compound, space group, functional, result
RbBaMoF6, P-31c, r²SCAN+U, magnetisation 0.20 T
Ta4NiPt, P4/mcc, DFT-r2SCAN, formation energy -0.34 eV/atom
InGa3N4, P3m1, DFT-r2SCAN, gap slope with pressure 20.2 meV/GPa; computed gap slope with log volume -3.56 eV; computed least direct gap slope with log volume -3.56 eV; hydrostatic bulk modulus 176 GPa
FeRh4CuIn2, P4/mmm, DFT-r2SCAN, bulk modulus 189 GPa